| formula | symmetry | system | theory | remark | result | measured |
|---|---|---|---|---|---|---|
| Ti2TaNbSi8 | Cm | -1% uniaxial strain along [001] | optB88-vdW | - | density of states within about 0.4 eV of the Fermi level 0.388 states/eV per atom | - |
| HfCoO3 | R3c, rhombohedral | - | DFT-PBE | - | energy of formation -2.35 eV per atom | - |
| rock-salt ZnO | Fm-3m | -0.5% biaxial strain in the (001) plane | DFT-PBEsol | - | energy relative to the unstrained cell 0.406 meV/atom; mean in-plane stress, positive in tension -1.193 GPa | - |
| MgZnO2 | P3m1 | -1.2% biaxial strain in the (0001) plane | DFT-PBEsol | - | mean electron mass 0.26 electron masses | - |
| W4TiCN4 | P3m1 | - | DFT-PBE | - | volume 10.3 Å³ per atom | - |
| Ga2YLaO6 | P4/mmm, tetragonal | - | SevenNet-0 (machine-learned potential) | - | lowest optical phonon at the zone centre (negative if imaginary) -165.6 cm⁻¹ | - |
| VAsBr | Cmmm, orthorhombic | pressure: 1 GPa | HSE03 | - | net moment 0.00 μB per atom | - |
| InGa3Al2P2As4 | P1 | P1 order with 50% unlike pairs | DFT-r2SCAN | - | computed band gap 1.52 eV | - |
| Al4Ni2Ti3 | C222, orthorhombic | - | SevenNet-l3i5 (machine-learned potential) | - | lowest optical phonon at the zone centre (negative if imaginary) -99.23 cm⁻¹ | - |
| NbTaVC3 | P-3m1, trigonal | P-3m1 ordered phase, 33% dissimilar pairs | vdW-DF-cx | - | density of states within about 0.4 eV of the Fermi level 0.416 states/eV per atom | - |
| Ti2CO2 | I-4m2 | at 3 GPa | DFT-PBEsol | - | volume 11.9 Å³ per atom | - |
| Zn4GeSiO8 | I-4, tetragonal | - | DFT-PBEsol | - | mean electron mass 0.28 electron masses | - |
| TaGe | F-43m, cubic | - | DFT-r2SCAN | - | energy of formation 0.98 eV per atom | - |
| AlKSiO4 | P31c, trigonal | - | DFT-r2SCAN | - | energy of formation -3.07 eV per atom | AlKSiO4 (kaliophilite): formation enthalpy -2121.3 kJ/mol (298 K) |
| HgCdSe2 | P-4m2, tetragonal | - | DFT-PBE | doubtful | shear modulus (Hill average) 13.92 GPa; Young's modulus (Hill average) 37.77 GPa; elastic constant C11 67.26 GPa; elastic constant C12 26.19 GPa; elastic constant C13 38.70 GPa; elastic constant C33 54.08 GPa | - |
| TiSi2O6 | C222, orthorhombic | C222 ordered phase, 67% dissimilar pairs | DFT (LDA) | - | lattice constant a 5.124 Å; lattice constant b 9.369 Å; lattice constant c 5.798 Å; density 2.387 g/cm³; mean distance to the nearest neighbour 1.634 Å | - |
| Ge2SiC | Cm | +4.5% uniaxial strain along [001] | GFN1-xTB (tight binding) | - | volume 17.6 Å³ per atom | - |
| Cd2BaPAs | P4mm, tetragonal | - | DFT-PBEsol | doubtful: the gap is so narrow that the bands may be inverted | mean electron mass 0.20 electron masses | - |
| AgIrMoW | Pmm2, orthorhombic | - | PET-OMat-S (machine-learned potential) | without LO-TO splitting | top optical phonon 232 cm⁻¹ | - |
| 3R graphite (carbon) | - | +2% equibiaxial strain in (0001) | r²SCAN+rVV10 | - | lowest optical phonon at the zone centre (negative if imaginary) 875.2 cm⁻¹ | - |
| ZrTiO4 | P21/m | at 9 GPa | DFT-PBEsol | doubtful | hole mass (harmonic mean over directions) 1.165 m_e | - |
| GeSi2 | P3m1, trigonal | - | revPBE | - | volume 21.8 Å³ per atom | - |
| bismuth-IV | Cmce, orthorhombic | +0.75% equibiaxial strain in (100) | DFT-PBEsol | doubtful | energy relative to the unstrained cell 0.797 meV/atom | - |
| strontium zirconate (SrZrO3) | Pm-3m, cubic | at the lattice parameters of SrTiO3 | DFT-PBE | - | computed band gap 3.62 eV | - |